At the r2SCAN level, VNiAl (Cmcm, No. 63) shows a Fermi-level DOS projected onto V 3d orbitals (per eV per V atom) of 1.24, a Fermi-level DOS projected onto Ni 3d orbitals (per eV per Ni atom) of 0.78 and a Fermi-level DOS projected onto Al 3p orbitals (per eV per Al atom) of 0.30.
According to HSE06, Na2Tl3PuO6 (C2/m) has a computed Eg^dir of 1.99 eV.
At the r2SCAN+rVV10 level, Na2Ce2NpS6 (C2/m, No. 12) shows a NV (300 K) of 8.8e+20 cm^-3, a separation of the two highest valence bands in the VBM spin channel of 0.00 eV and a ΔE to VB top of opposite spin of 1.94 eV.
According to r2SCAN, SrZn11Al (C2/m, No. 12) has an elastic constant C44 of 73.5 GPa, an elastic constant C55 of 56.0 GPa, an elastic constant C66 of 56.2 GPa, an elastic constant C15 of -1.0 GPa, an elastic constant C25 of -0.3 GPa and an elastic constant C35 of 0.2 GPa.
According to r2SCAN, Ni12ZnGa3 (P4/mmm) has a per-atom electron population of the occupied Ni(3d) states of 8.9, a nickel 3d band centre (filled states only, Fermi level at zero) of -1.94 eV, a per-atom electron population of the occupied Zn(3d) states of 10, a zinc 3d band centre (filled states only, Fermi level at zero) of -7.22 eV, a per-atom electron population of the occupied Ga(4s) states of 1.3 and a gallium 4s band centre (filled states only, Fermi level at zero) of -7.50 eV.
According to r2SCAN, CaY3S4 (Pmmm, No. 47) has a reflectivity at 450 nm of 15 %, a reflectivity at 550 nm of 64 %, a reflectivity at 633 nm of 78 % and a reflectivity at 650 nm of 79 %.
At the r2SCAN level, NiPt2 (P21/c) shows an average net Bader charge per Ni atom of 0.49 e and an average net Bader charge per Pt atom of -0.24 e.
At the r2SCAN level, La6CoRuIn2 (Fm-3m, No. 225) shows an atomic volume of 31 Å³ per atom.